{"compound": "a shorted capacitor of tetragonal (P4mm) PbZr0.5Ti0.5O3 (001) between VO2-ended SrVO3(001) electrodes", "system": "17 cation planes thick, ending in PbO, ordered alloy, cubic perovskite SrVO3 strained to fit the film, abrupt single-domain model", "method": "LDA on r²SCAN+rVV10 geometries", "remark": "the same calculation in HSE06 missed its lab check; sensitive to spin; a band edge is near the Fermi level in r2SCAN+rVV10, so carriers may spill into the film", "Schottky barrier for electrons Φ_Bn (P away from the contact) [eV]": 1.03, "electron injection barrier at the electrode to which the polarization points [eV]": -0.04, "p-type SBH (polarization away from the interface) [eV]": 1.32, "p-type Schottky barrier with polarisation pointing towards the interface [eV]": 2.39}
{"compound": "Ta_4 on single-layer WS₂", "system": "lowest-energy structure lying parallel to the surface", "method": "r²SCAN+rVV10", "shortest Ta-Ta internuclear distance in the cluster [angstrom]": 2.42, "d_min(S_surf) [angstrom]": 2.37, "overall charge state of the cluster from Bader charge analysis [e]": 1.77, "m_s of the cluster (Hirshfeld, net) [μ_B]": 1.3, "cluster–support adhesion energy, E_adh (gas-phase cluster fixed in the adsorbed geometry as reference, positive for binding) [eV]": 4.56}
{"compound": "amorphous hydrogenated silicon carbide (a-SiC:H) containing 42 at.% hydrogen (Si₄₀C₄₄H₆₀ model)", "system": "reaction Si-C + H2 → Si-H + H-C of one molecule with one Si-C bond, at one 1.88 Å bond picked as typical, with the attacked Si bonded to 4 C, and the leaving C to 2 H and 2 Si at angles of 107°, 108° and 111° to the bond, at the transition state", "method": "r²SCAN+rVV10", "remark": "the glass is a bond-switching model; other bonds change too", "imaginary-mode wavenumber with the rest of the host held rigid [cm-1]": 960, "Si···C separation of the attacked centre and the leaving atom [angstrom]": 2.22, "separation between the Si under attack and the incoming molecule's attacking H [angstrom]": 1.73, "r(attacking H···transferred H) [angstrom]": 1.18, "distance between the leaving-group carbon and the transferring hydrogen [angstrom]": 1.28}
{"compound": "the reaction 2 RuH2(PF3)4(g) + 6 SiH2I2(g) → Ru2Si3(s) + 3 SiI4(g) + 8 PF3(g) + 8 H2(g)", "method": "ωB97M(2) with measured sublimation enthalpies and rev-vdW-DF2's formation energy of the solid", "remark": "the same calculation in ωB97M-V missed its lab check", "Δ_rH(298 K) [eV]": 1.63}
{"compound": "underdense amorphous InGaZnO₄ of density 5.24 g/cm³", "system": "O atom (of a hydroxyl; neighbours Ga at 1.96 Å (which has 5 O), Zn at 1.98 Å (4 O); H at 0.968 Å; 0.97 Å from the defect) at interstitial H (charge -1; as a hydroxyl; nearest metals Ga at 2.4 Å, Zn at 2.5 Å, Ga at 3.1 Å, Ga at 3.6 Å and Zn at 3.6 Å)", "method": "r²SCAN ΔSCF", "remark": "a learned potential made the glass; it may ionize in a larger cell; metals trap two of the electrons, and in HSE06 such forms are almost never as stable as charge +1; includes a lasting rearrangement of the glass; without the cell's charged background, about 0.2 eV higher per unit of positive charge", "oxygen 1s core-level binding energy minus its mean value in the film without defects [eV]": 1.11}
{"compound": "the reaction BHCl* → BCl* + H* on Rh(211)", "method": "rev-vdW-DF2", "remark": "this method missed its lab check", "activation energy from the adsorbed reactant [eV]": 0.03}
{"compound": "SiMe3(NMe2) adsorbed on bare monoclinic ZrO2(-111)", "system": "undissociated, 0.75 molecules/nm²", "method": "ωB97M-V//r²SCAN+rVV10", "remark": "not checked against measurements", "energy of adsorption, negative when adsorption is favorable [eV]": -1.46}
{"compound": "(111)-stacked superlattice of perovskite-structured SrTiO₃ and CaZrO₃", "system": "3 and 1 cation planes in turn, stress-free, space group R3, pseudocubic axes a ≤ b ≤ c, single domain at 0 K and fixed strain", "method": "DFT-PBEsol", "remark": "the same calculation in r2SCAN+rVV10 missed its lab check; the cell is polar, so this may be a frozen ferroelectric's response; omits the quantum motion that keeps real SrTiO3 non-polar", "smallest eigenvalue of the static dielectric tensor": 61.6, "intermediate principal static dielectric constant": 71.7, "maximum principal static relative permittivity": 72.3}
{"compound": "amorphous In-Ga-Zn-O (In:Ga:Zn = 2:3:1)", "system": "O atom (bonded to 2 In and 1 Ga; 2.55 Å from the defect) at an O vacancy holding one H (charge -1; as H on metal; the missing O was bonded to 1 In and 2 Ga; nearest metals Ga at 2.0 Å, In at 2.1 Å, Ga at 2.2 Å, Ga at 2.6 Å and Ga at 3.4 Å)", "method": "DFT-r2SCAN", "remark": "such values missed their lab check; a learned potential made the glass; it may ionize in a larger cell; metals trap two of the electrons, and in HSE06 such forms are almost never as stable as charge +1", "¹⁷O quadrupolar coupling constant C_Q [MHz]": 5.00, "electric-field-gradient (EFG) asymmetry η": 0.41}
{"compound": "alpha-GeTe", "space_group": "R3m", "system": "Ruᵢ, optimal growth conditions for doping, Ru at -1.07 eV on a chemical-potential scale where the pure element is 0", "method": "r²SCAN+rVV10 with HSE06 band edges", "remark": "a lower state may be missing; not checked against measurements", "E_form at the VBM (q = +1) [eV]": 2.42, "E_form at the VBM (q = 0) [eV]": 2.45, "E_form at the VBM (q = -1) [eV]": 2.84, "E_form at the VBM (q = -2) [eV]": 3.34, "E_form (E_F at midgap) [eV]": 2.45}
{"compound": "bare Ru(0001) surface", "system": "etch step HF(g) → F (on 3 Ru) + H (on 3 Ru) (HF breaking its H-F bond), 1.01 nm² surface cell", "method": "r²SCAN+rVV10", "F-H separation at the saddle point (bond broken in the reaction) [angstrom]": 1.28, "ω_imag at the TS, lower bound on its absolute value [cm-1]": 1150}
{"compound": "SiBr₃Cl adsorbed on C54-TiSi₂(111) with Si termination", "method": "rev-vdW-DF2", "remark": "this method missed its lab check on binding energies", "Gibbs adsorption energy within the harmonic approximation at 200 °C and 10 Pa [eV]": 0.84, "Gibbs adsorption energy within the harmonic approximation at 300 °C and 10 Pa [eV]": 1.10, "Gibbs adsorption energy within the harmonic approximation at 400 °C and 10 Pa [eV]": 1.35}
{"compound": "gaseous WOF⁻", "system": "triplet, anion of: fluorooxotungsten", "method": "ωB97X-D3(BJ)", "remark": "a ground state's spin is unsure", "harmonic vibrational wavenumber (mode 1 of 3, in increasing order) [cm-1]": 64, "harmonic vibrational wavenumber (mode 2 of 3, in increasing order) [cm-1]": 554, "harmonic vibrational wavenumber (mode 3 of 3, in increasing order) [cm-1]": 988}
{"compound": "Si–O bond cleavage in Si(OH)F₂-OSiH₃ (a cluster model of SiO₂) by F⁻ in aqueous solution", "system": "plus 2 explicit H2O, etchant conc. 1 M, proceeding associatively", "method": "B3LYP-D4/C-PCM", "remark": "this method missed its lab check", "free-energy increase ΔG at 25 °C between the two states identified by ωB97M-V as setting the barrier [kJ mol⁻¹]": 74.9}
{"compound": "gas-phase unimolecular decomposition of the NH₂Cl cation to NH₂ + Cl⁺", "method": "ωB97M-V//ωB97X-D3(BJ)", "remark": "not checked against measurements", "E_diss at 0 K [eV]": 6.07}
{"compound": "O vacancy near the interfaces of Hf₀.₅Zr₀.₅O₂ over SiO₂ on Si(001)", "system": "0.1 Å into the amorphous SiO2 from interface 2, the first interface of SiO2 with Hf0.5Zr0.5O2, total charge +1, reaction: H in the O vacancy → the vacancy + H on a nearby anion", "method": "HISS + transition-state theory with a kT/h prefactor", "remark": "one path at one site in one model; not checked against measurements", "log10(k_f/s⁻¹) with zero-point energy correction at 125 °C": -16.0, "log10(k_f/s⁻¹) with zero-point energy correction at 400 °C": -3.9}
{"compound": "gaseous SiHBr3", "system": "name: tribromosilane", "method": "r²SCAN-D4//ωB97X-D3(BJ)", "remark": "this method's mean absolute error is over its lab check's limit", "vertical ionization potential [eV]": 10.18}
{"compound": "zinc-blende GaP", "space_group": "F-43m", "system": "vacancy of Ga next to interstitial H, in its lowest form at each charge", "method": "DFT-HSE06", "remark": "not checked against measurements", "ε(0/-1) − E_VBM at ΔV/V = -1.5% (hydrostatic) [eV]": 0.468, "ε(0/-1) − E_VBM at ΔV/V = +1.5% (hydrostatic) [eV]": 0.499, "defect level (0/-1) above E_v with +2% biaxial strain in the (001) plane, in the energetically preferred orientation [eV]": 0.364, "(0/-1) charge transition level above the VBM at -1% strain under uniaxial stress along [110], most favorable defect orientation [eV]": 0.415, "(0/-1) charge transition level above the VBM at +1% strain under uniaxial stress along [110], most favorable defect orientation [eV]": 0.448}
{"compound": "CHCO(ads) → CHC(ads) + O(ads) on the Ir(211) surface", "method": "rev-vdW-DF2", "remark": "this method missed its lab check", "activation energy from the adsorbed reactant [eV]": 1.63}
{"compound": "the aqueous cleavage of the Si-N bond of Si(NHSiH3)2(NH2)-NHSiH3 (a cluster model of silicon nitride) by HF", "system": "3 further explicit waters, etchant at 1 mol/L, associative path", "method": "PBE0-D3(BJ)/SMD//B3LYP-D4", "remark": "this method missed its lab check", "G(reactant complex) − G(separated reactants) at 25 °C [kJ mol⁻¹]": -5.4, "ΔG of TS1 for Si-F bond formation at 25 °C with respect to the separate reactants [kJ mol⁻¹]": 24.1, "free-energy difference at 25 °C (first intermediate, an adduct, minus separated reactants) [kJ mol⁻¹]": -36.6, "relative Gibbs energy of TS2 (2 H transfers, 25 °C, separated reactants = 0) [kJ mol⁻¹]": 24.3, "G(INT2, adduct) − G(separated reactants) at 25 °C [kJ mol⁻¹]": -6.4, "TS3 free energy vs. free reactants (Si-N bond rupture, 25 °C) [kJ mol⁻¹]": 5.7}
{"compound": "gaseous VS", "system": "name: vanadium monosulfide", "method": "ωB97M-V without VV10//ωB97X-D3(BJ)", "permanent dipole moment [D]": 6.42}
{"compound": "diamond cubic Si", "space_group": "Fd3̄m", "system": "Tl_Si, charge 0, spin 1/2, about C3v symmetry, nucleus: Si with 3 Si at 2.33 Å and 1 Tl at 2.64 Å, with the most spin", "method": "PBEsol on HSE06 geometries", "remark": "probably depends on the cell's size; the isotropic part lacks core polarization", "A_iso(²⁹Si) [MHz]": -22.7, "axial component b of the ²⁹Si hyperfine tensor (A∥ = a + 2b) [MHz]": -15.5}
{"compound": "polar orthorhombic (Pca21) ZrO2 with Si on 3.12% of the cation sites and uncompensated vacancies on 1.56% of the O sites", "system": "stress-free, one quasi-random Zr31SiO63 cell", "method": "HSE06 on r²SCAN+rVV10 geometries", "remark": "not checked against measurements", "calculated bandgap (counting any defect levels) [eV]": 1.9}
{"compound": "GB diffusion of Se in the Σ5 (310)[001] symmetric tilt GB of fcc Ag", "method": "DFT-r2SCAN", "remark": "this method missed its lab check", "E_a along [13̄0], with any defect formation energy included [eV]": 0.83}